Simulation summary

crystal, space group, case, method, remark, defect formation enthalpy ΔHf [eV]
Pd5Au2Sb, C2/m, "neutral Au-on-Pd antisite (next to 4 Au, 6 Pd and 2 Sb), 32-atom cell, from the pure elements", PBEsol, -, 0.50
Ga2In4P5As, Pm, "neutral missing In atom (site 1 of 4), 24-atom cell, from the pure elements", PBEsol, -, 3.50
L21 GaFe2Ti, -, "neutral antisite Ga on the Ti sublattice, 32-atom cell, from the pure elements", PBEsol, -, 1.06
Al6NP4As, Pm, "neutral missing Al atom (site 2 of 6), 24-atom cell, from the pure elements", HSE06, doubtful: it includes the strain energy of another functional's geometry, 4.48
GaZn3Au4Ba2, P-4m2, "neutral missing Zn atom (4-fold site), 30-atom cell, from the pure elements", r2SCAN, -, 0.59
Cu7Au, Fm-3m, "neutral antisite Cu on the Au sublattice, 32-atom cell, Cu-rich", PBEsol, -, 0.05
Pt7SrBa2B2, C2/m, "neutral B self-interstitial, 36-atom cell, from the pure elements", BEEF-vdW, doubtful: it includes the strain energy of another functional's geometry, 1.73
TaZr3Se7Te, Cm, "neutral Te self-interstitial, 36-atom cell, from the pure elements", r²SCAN+D3(BJ), -, 2.74
Fe2NiGa, F-43m, "neutral Fe vacancy (next to 4 Fe and 4 Ni), 32-atom cell, from the pure elements", SevenNet-l3i5 (machine-learned potential), -, 1.15
Ga6N5Sb, Pm, "neutral N-on-Ga antisite (site 1 of 6), 24-atom cell, from the pure elements", HSE06, doubtful: it includes the strain energy of another functional's geometry, 2.13
dititanium nitride (Ti2N), P-3m1, "neutral missing N atom, 27-atom cell, N-rich", PBEsol, -, 4.40
Ag2PbGeS4, Ama2, "neutral Ag-on-Ge antisite, 32-atom cell, from the pure elements", AM05, doubtful: it includes the strain energy of another functional's geometry, 3.11